## In-Ga-Zn oxide (amorphous, 1:3:2 metal atomic ratio), O atom (neighbours Ga at 1.82 Å (which has 4 O), Zn at 1.89 Å (4 O), Zn at 1.90 Å (4 O); 2.8 Å from the defect) at an O vacancy (charge +1; the missing O was bonded to 2 Ga and 2 Zn; nearest metals Zn at 1.6 Å, Ga at 1.8 Å, Ga at 2.3 Å, Zn at 2.4 Å and Ga at 3.4 Å)
r2SCAN results
remark: not checked against measurements; a learned potential made the glass; this form is never the stable one in HSE06
isotropic component of the ¹⁷O hyperfine tensor: -39.9 MHz
principal value of A(¹⁷O) with the smallest magnitude: -28.5 MHz
intermediate-magnitude principal component of the oxygen-17 hyperfine interaction: -28.7 MHz
largest-magnitude ¹⁷O A-tensor principal component: -62.5 MHz

## underdense amorphous InGaZnO4 of density 4.75 g/cm³, O atom (neighbours In at 2.07 Å (which has 5 O), In at 2.15 Å (6 O), In at 2.17 Å (4 O), In at 2.27 Å (6 O); 2.79 Å from the defect) at an O vacancy (charge +1; the missing O was bonded to 3 In; nearest metals In at 2.0 Å, In at 2.2 Å, In at 2.3 Å, Ga at 3.3 Å and Ga at 3.7 Å)
r2SCAN results
remark: not checked against measurements; a learned potential made the glass; this form is never the stable one in HSE06
isotropic component of the ¹⁷O hyperfine tensor: -84.0 MHz
principal value of A(¹⁷O) with the smallest magnitude: -68.0 MHz
intermediate-magnitude principal component of the oxygen-17 hyperfine interaction: -68.0 MHz
largest-magnitude ¹⁷O A-tensor principal component: -115 MHz